First-principles data

Q: What does r2SCAN+U+rVV10 give for Mo2Re2O13 (Cmc21)?
A: The calculated band gap is 2.34 eV.